DFT results

We ran RPBE on rescaled rev-vdW-DF2 geometries on Ge in place of one Ni atom in the top plane of the ferromagnetic Ni(111) surface (remark: the same calculation in rev-vdW-DF2 missed its lab check on pure metals) and found that its Ge_Ni defect formation energy (μ_Ge from solid Ge, μ_Ni from ferromagnetic bulk Ni) is -1.45 eV and its solute segregation energy (zero at the corresponding site 4.0 Å deep, negative where this site is more stable) is -0.72 eV.

When the etch step (*N)3Si(NH2) + HF(g) + NH3(g) → (*N)2SiF(NH2) + *NH + NH3(g) (HF breaking the Si-N back bond, with NH3 as the proton's relay) on a-Si3N4 with 4.3 NH2/nm² and 4.3 NH/nm² (initial d(Si-N) = 1.72, 1.75, 1.77, 1.77 Å at the reacting Si, 1.77 Å bond broken, cell area 1.16 nm²) is calculated with rev-vdW-DF2//r²SCAN+rVV10 (remark: r2SCAN+rVV10 missed its lab check on barriers; its edge-sharing tetrahedra may be unusually reactive; one patch of a glass that a learned potential made; one site of one small amorphous model; the surface is metastable, as it has a lower form), the reaction barrier measured from the adsorbed initial state is 1.92 eV, the transition-state energy relative to the separated reactants is 0.58 eV and the E(TS) − E(adsorbed products) is 1.98 eV.

We ran PBE0-D3(BJ)/SMD//B3LYP-D4 on H3PO4-mediated Si–N bond hydrolysis in Si(CH3)3–NHSiH3 (SiCN cluster model) in water (microsolvated by 3 extra waters, 1 mol/L etchant, associative route, not the most favorable path found) (remark: this method missed its lab check; ωB97M-V's Si-N barriers are far below those from measured etch rates) and found that its Gibbs free energy of activation ΔG‡ at 25 °C for the greatest climb from the reactants or any previously reached minimum is 54.0 kJ/mol.

When gaseous Si(OMe)3(O2CH) (name: (formato)trimethoxysilane) is calculated with B2GP-PLYP-D3(BJ)//ωB97X-D3(BJ) (remark: not checked against measurements), the vertical ionisation energy (VIE) is 10.69 eV and the adiabatic ionization energy (AIE) is 9.70 eV.

We ran PBEsol on charge-compensated Y/Sc co-doped polar orthorhombic ZrO2 (Pca2_1) with Y on 6.25% and Sc on 6.25% of cation sites and vacancies on 3.12% of O sites (cell and ions relaxed to zero stress, single Zr28Y2Sc2O62 SQS cell, single-domain state, 1 along the long axis, 3 along P measured from the fluorite phase) (remark: not checked against measurements; a more distorted form of the stress-free polar phase is lower) and found that its piezoelectric tensor component d33 is -1.7 pm/V, its piezoelectric tensor component d31 is 1.5 pm/V, its piezoelectric tensor component d32 is -4.0 pm/V, its piezoelectric tensor component d15 is 0.3 pm/V, its piezoelectric tensor component d24 is 12.1 pm/V and its effective d33,f of a film clamped by its substrate, along c is -2.64 pm/V.

When the initial uptake of dicarbonyl(cyclopentadienyl)cobalt after the inhibitor bis(dimethylamino)dimethylsilane (100 Pa; a layer with a one-molecule gap in each cell wherever it stays, which leaves SiOCH with none) on Ru(0001) (bare) versus SiOCH, represented by methylated amorphous SiO2 with 2.8 Si–CH3 and 1.4 OH per nm² (precursor partial pressure 10 Pa) is calculated with transition-state theory on r²SCAN+rVV10 (no better than guessing on published processes) (remark: this method missed its lab check on sticking probabilities; first steps on ideal surfaces, not a film's selectivity; one patch of a glass that a learned potential made; the slab may have a lower form; this approach missed its lab check on selectivity; uptake on Ru(0001) may be too high), the log10 of the uptake rate ratio of Ru(0001) to SiOCH at 150 °C is 19.4, the log10 of the uptake rate ratio of Ru(0001) to SiOCH at 250 °C is 15.9 and the log10 of the uptake rate ratio of Ru(0001) to SiOCH at 350 °C is 13.9.

When randomly distributed substitutional Si on Hf sites in HfSi2 (hafnium disilicide) [#63] (Hf-site fraction 18%, overall site fraction 5.9/100) is calculated with PBEsol (remark: many defects may have changed form on relaxing), the ρ_calc is 7.23 g/cm^3 and the volume change relative to the perfect crystal with the same number of lattice sites (uncertainty at least 0.5 percentage points) is 0.3 %.

When a surface Al atom (bonded to 6 Ru and 4 Al, and to I and Hf of the adsorbate; 0.1 Å below the adsorbate-free surface's top heavy atom; one of 2 alike) beside intact adsorbed HfI4 on clean RuAl(110) (adsorbed at a surface density of 1.00 × 10¹⁴ per cm²) is calculated with RPBE ΔSCF on r²SCAN+rVV10 geometries (remark: its lab check passed, but had no case like this; partly dissociated, with a bond stretched by over 18%), the Al 2p3/2 core-level shift with respect to the substrate line is 0.41 eV.